PBEsol on rescaled r²SCAN geometries gives B bound to the O vacancy in RuO2 (P4_2/mnm) (B next to 4 O, including the vacancy's formation, B taken from B2H6 with release of H2, removed O referred to the pure element) (remark: not checked against measurements; run without spin, though r2SCAN would give the crystal moments) a solution energy (without zero-point energy) of 2.27 eV and a solution energy (with zero-point energy from r2SCAN) of 1.98 eV.
PBEsol on r²SCAN geometries predicts that an interstitial molybdenum atom (Mo_i) in IrO2 (P4_2/mnm) (remark: not checked against measurements) has a solution energy (against bulk Mo) of 2.59 eV.
r²SCAN predicts that Ca on Nb's site in Nb2N (P-31m) (rich limits set by the pure elements or spontaneous vacancies, ignoring other compounds) (remark: not checked against measurements) has a solution energy (Nb-rich, Ca from bulk Ca) of 1.55 eV and a solution energy (N-rich, Ca from bulk Ca) of -0.03 eV.
r²SCAN gives Br trapped at a vacancy of N in ZrN (Fm-3m) (Br next to 6 Zr and 12 N, including the vacancy's formation, Br taken from HBr with release of H2, removed N referred to the pure element) (remark: not checked against measurements) a solution energy (without zero-point energy) of 6.95 eV and a solution energy (with zero-point energy) of 6.97 eV.
r²SCAN+rVV10 predicts that one triplet O2 molecule in non-crystalline GeSe2 (at one cell's lowest site, centred 3.32 Å from the nearest atom of the undisturbed glass, closest contact O to Se 3.17 Å) (remark: not checked against measurements; a learned potential made the glass; the search can miss sites where the gas takes an electron or reacts) has a solution energy (from the free gas, negative if bound) of -0.23 eV and a zero-point correction to the solution energy of 0.02 eV.
optB86b-vdW on r²SCAN geometries gives aluminum-site lanthanum (La_Al) in AuAl2 (Fm-3m) (remark: not checked against measurements) a solution energy (against bulk La and bulk Al) of 1.70 eV.
r²SCAN gives interstitial Ir in amorphous La2O3 (charge 0, mean over cells' lowest sites) (remark: not checked against measurements; a learned potential made the glass; charge or spin leaves the guest in some cells; the glass settled further in some cells) a solution energy (against bulk Ir) of 2.13 eV and a solution energy (against a free Ir atom) of -4.98 eV.
PBEsol on r²SCAN geometries predicts that interstitial Si in ZrC (Fm-3m) (remark: not checked against measurements) has a solution energy (against bulk Si) of 4.81 eV.
r²SCAN gives carbon-site beryllium (Be_C) in TiC (Fm-3m) (rich limits set by the pure elements or spontaneous vacancies, ignoring other compounds) (remark: not checked against measurements) a solution energy (Ti-rich, Be from bulk Be) of 2.27 eV and a solution energy (C-rich, Be from bulk Be) of 3.07 eV.
optB86b-vdW on r²SCAN geometries predicts that nitrogen-site zinc (Zn_N) in Ti2N (P4_2/mnm) (remark: not checked against measurements) has a solution energy (against bulk Zn and N2) of 7.49 eV.
RPBE on rescaled r²SCAN geometries predicts that O bound to the Al vacancy in V2AlC (P6_3/mmc) (O next to 2 Al and 2 V, including the vacancy's formation, O taken from H2O with release of H2, removed Al referred to the pure element) (remark: not checked against measurements) has a solution energy (without zero-point energy) of 2.02 eV and a solution energy (with zero-point energy from r2SCAN) of 1.81 eV.
r²SCAN+rVV10 on r²SCAN geometries gives an extra Sc atom in hydrogenated amorphous silicon carbide (SiC:H) with 42% H (charge +3, Fermi level at mid-gap, mean over cells' lowest sites) (remark: not checked against measurements; the glass is a bond-switching model; charge or spin leaves the guest in some cells; the glass settled further in some cells) a solution energy (against bulk Sc) of 4.10 eV and a solution energy (against a free Sc atom) of -0.10 eV.
r²SCAN gives molybdenum-site vanadium in MoSi2 (I4/mmm) (rich limits set by the pure elements or spontaneous vacancies, ignoring other compounds) (remark: not checked against measurements; may not be converged with the cell's size) a solution energy (Mo-rich, V from bulk V) of 0.13 eV and a solution energy (Si-rich, V from bulk V) of -1.28 eV.
PBEsol on r²SCAN geometries predicts that interstitial Mo in amorphous MgSiO3 (charge +2, Fermi level at mid-gap, mean over cells' lowest sites) (remark: not checked against measurements; a learned potential made the glass; the glass settled further in some cells) has a solution energy (against bulk Mo) of 3.89 eV and a solution energy (against a free Mo atom) of -3.23 eV.
r²SCAN gives an interstitial carbon atom (C_i) in Os (P6_3/mmc) (most stable site, C next to 6 Os, C taken from CH4 with release of H2) (remark: this method missed its lab check on heats of solution) a solution energy (without zero-point energy) of 4.53 eV and a solution energy (with zero-point energy) of 3.98 eV.
PBE0-D3(BJ) on r²SCAN+rVV10 geometries gives one triplet O2 molecule in amorphous Sc2O3 (at one cell's lowest site, centred 1.01 Å from the nearest atom of the undisturbed glass, closest contact O to Sc 2.21 Å) (remark: not checked against measurements; a learned potential made the glass; bonds of the glass change; the search can miss sites where the gas takes an electron or reacts; the gas is partly an ion, which semilocal DFT favours; some of the gas's spin passes to the glass) a solution energy (from the free gas, negative if bound) of 1.90 eV.
RPBE on r²SCAN geometries gives niobium-site sodium (Na_Nb) in Nb4N3 (I4/mmm) (the lowest of the inequivalent sites, rich limits set by the pure elements or spontaneous vacancies, ignoring other compounds) (remark: not checked against measurements) a solution energy (Nb-rich, Na from bulk Na) of 1.41 eV and a solution energy (N-rich, Na from bulk Na) of 0.04 eV.
optB86b-vdW on r²SCAN geometries predicts that V on Co's site in CoSi2 (Fm-3m) (rich limits set by the pure elements or spontaneous vacancies, ignoring other compounds) (remark: not checked against measurements) has a solution energy (Co-rich, V from bulk V) of 2.28 eV and a solution energy (Si-rich, V from bulk V) of 0.94 eV.
RPBE on r²SCAN geometries predicts that scandium-site cobalt (Co_Sc) in ScAl (Pm-3m) (rich limits set by the pure elements or spontaneous vacancies, ignoring other compounds) (remark: not checked against measurements; may not be converged with the cell's size) has a solution energy (Sc-rich, Co from bulk Co) of 0.74 eV and a solution energy (Al-rich, Co from bulk Co) of -0.13 eV.
RPBE on r²SCAN geometries predicts that V on Ru's site in RuAl (Pm-3m) (rich limits set by the pure elements or spontaneous vacancies, ignoring other compounds) (remark: not checked against measurements) has a solution energy (Ru-rich, V from bulk V) of 0.68 eV and a solution energy (Al-rich, V from bulk V) of -0.59 eV.
DD-PBE0 on r²SCAN geometries gives Y interstitial in amorphous SiOCN with an H content of 11% (charge 0, mean over cells' lowest sites) (remark: not checked against measurements; the glass is a bond-switching model; charge or spin leaves the guest in some cells) a solution energy (against a free Y atom) of -4.02 eV.
HSE06 on r²SCAN geometries predicts that an extra Cr atom in hydrogenated amorphous silicon nitride (SiN:H) with 20% H (charge +3, Fermi level at mid-gap, mean over cells' lowest sites) (remark: not checked against measurements; the glass is a bond-switching model; the glass settled further in some cells; the guest binds to a flaw of the glass in some cells) has a solution energy (against a free Cr atom) of 0.89 eV.
r²SCAN gives O trapped at a vacancy of Ta in TiTaN2 (I41/amd) (O next to 1 Ti and 2 Ta and 3 N, one Ti atom moved from its own site to a site of Ta, including the vacancy's formation, O taken from O2 gas, removed Ta referred to the pure element) (remark: not checked against measurements; the real crystal is probably full of vacancies, unlike this ideal one) a solution energy (without zero-point energy) of -0.86 eV and a solution energy (with zero-point energy) of -0.80 eV.
r²SCAN predicts that an extra Rh atom in amorphous Hf2Si2O5N2 (charge +1, Fermi level at mid-gap, mean over cells' lowest sites) (remark: not checked against measurements; a learned potential made the glass) has a solution energy (against bulk Rh) of 2.05 eV and a solution energy (against a free Rh atom) of -3.36 eV.
r²SCAN gives interstitial Fe in Ta2N (P-31m) (remark: not checked against measurements) a solution energy (against bulk Fe) of 4.86 eV.
RPBE on r²SCAN geometries predicts that phosphorus-site zinc (Zn_P) in MoP (P-6m2) (rich limits set by the pure elements or spontaneous vacancies, ignoring other compounds) (remark: not checked against measurements) has a solution energy (Mo-rich, Zn from bulk Zn) of 0.83 eV and a solution energy (P-rich, Zn from bulk Zn) of 2.08 eV.
r²SCAN+rVV10 on rescaled r²SCAN geometries gives P trapped at a vacancy of Ta in TaN (P-62m) (the lowest of the inequivalent Ta sites, P next to 3 N, including the vacancy's formation, P taken from P2 gas, removed Ta referred to the pure element) (remark: not checked against measurements) a solution energy (without zero-point energy) of 3.22 eV and a solution energy (with zero-point energy from r2SCAN) of 3.26 eV.
r²SCAN gives Ta on Zr's site in ZrB2 (P6/mmm) (remark: not checked against measurements; may not be converged with the cell's size) a solution energy (against bulk Ta and bulk Zr) of 1.01 eV.
r²SCAN gives an extra Co atom in amorphous Y2O3 (charge +3, Fermi level at mid-gap, mean over cells' lowest sites) (remark: not checked against measurements; a learned potential made the glass; the glass settled further in some cells) a solution energy (against bulk Co) of 2.04 eV and a solution energy (against a free Co atom) of -2.58 eV.
DD-PBE0 on r²SCAN geometries gives interstitial Co in amorphous Na2Si2O5 (charge +2, Fermi level at mid-gap, mean over cells' lowest sites) (remark: not checked against measurements; a learned potential made the glass) a solution energy (against a free Co atom) of -4.18 eV.
r²SCAN+rVV10 on rescaled r²SCAN geometries predicts that an interstitial iodine atom (I_i) in Ni3Si (Pm-3m) (most stable site, I taken from I2 gas) (remark: not checked against measurements; the lowest interstitial has a host atom off its site, which may take a high barrier to reach; the whole cell distorts with the interstitial, so it may depend much on the cell's size; the small cell strains the interstitial, raising its energy) has a solution energy (without zero-point energy) of 7.79 eV and a solution energy (with zero-point energy from r2SCAN) of 7.81 eV.
r²SCAN+rVV10 on r²SCAN geometries gives an interstitial Co in phosphosilicate glass, one P to every eight Si (charge +3, Fermi level at mid-gap, mean over cells' lowest sites) (remark: not checked against measurements; the glass is a bond-switching model; charge or spin leaves the guest in some cells; an electronic state is unsure) a solution energy (against bulk Co) of 7.18 eV and a solution energy (against a free Co atom) of 2.29 eV.